| compound | symmetry | system | theory | remark | result |
|---|---|---|---|---|---|
| Mg3Ge2ZnO6 | No. 6 | - | hybrid DFT (HSE06) | doubtful: it includes the strain energy of another functional's geometry | formation energy per atom -1.86 eV per atom |
| IrLiS2 | No. 164 | - | DFT (r2SCAN) | - | formation energy per atom -0.91 eV per atom |
| Ni7Mn | No. 225 | - | HSE03 | - | near-Fermi-level density of states (DOS, window half-width ≈ 0.2 eV) 0.486 states/eV per atom; spin polarisation near the Fermi level -46.41 %; largest local spin magnetic moment μ_spin 3.922 μB |
| Al2InAs3 | No. 31 | - | DFT (r2SCAN) | without LO-TO splitting | maximum zone-center phonon frequency (no LO-TO splitting) 374 cm-1 |
| SnScTe | No. 129 | - | PET-OMat-S (machine-learned potential) | - | bulk elastic modulus 56 GPa |
| AlIn3PAsSb2 | Cm | - | MACE-MPA-0 (machine-learned potential) | - | Voigt–Reuss–Hill shear modulus 21.61 GPa; polycrystalline Young's modulus (Hill) 56.87 GPa; frequency of the highest optical mode at Γ in the computed cell 371.9 cm-1; enthalpy of mixing ΔH_mix from the I-42m end members In4PAsSb2 and Al4PAsSb2 -2.624 meV per atom; ν_VRH 0.316; Vickers hardness H_V from an empirical formula 3.263 GPa |
| GaInAg2O4 | No. 58 | - | DFT-PBEsol | - | formation energy per atom -1.16 eV per atom |
| Li2CdSiSe2STe | Cm | +2.4% biaxial strain in the (001) plane | DFT-PBEsol | - | energy relative to the unstrained structure 4.363 meV per atom; mean in-plane stress (negative in compression) 1.182 GPa |
| P2O3 (phosphorus trioxide) | No. 43 | - | DFT (r2SCAN) | - | lowest optical-branch frequency at the BZ center (negative for an imaginary mode) 47.83 cm-1; orientationally averaged electronic relative permittivity ε_r,∞ 2.781; n_avg (long-wavelength limit, mean over directions) 1.668 |
| Pb4SSe2Te | No. 160 | at 6 GPa | PBE0 | - | calculated electronic band gap 1.05 eV |
| VMoS2Se2 | No. 156 | at 2 GPa | BEEF-vdW | - | near-Fermi-level density of states (DOS, window half-width ≈ 0.2 eV) 0.238 states/eV per atom; spin polarisation near the Fermi level -56.35 %; largest local spin magnetic moment μ_spin 0.866 μB |
| K2Au2Se3S | Amm2 | - | DFT-PBEsol | - | formation energy per atom -0.58 eV per atom |
| Al2Co3Nb | No. 123 | - | hybrid DFT (HSE06) | - | elastic constant C33 367.5 GPa; elastic constant C44 141.8 GPa; ν_VRH 0.253; polycrystalline longitudinal sound velocity 7.142 km s⁻¹; transverse acoustic velocity v_T in polycrystalline form 4.105 km s⁻¹; Debye temperature from elastic constants 593.7 K |
| CdZnAl3InO8 | Cm | - | r2SCAN+rVV10 | doubtful | harmonic mean of the directional hole effective masses 1.578 m0 |
| Li2KSeCl | No. 107 | - | SCAN+rVV10 | - | cell volume per atom 22.4 A^3/atom |
| SrHfN2 | P4/nmm | on the lattice of SrTiN2 | optB88-vdW | - | calculated E_g^dir 1.263 eV |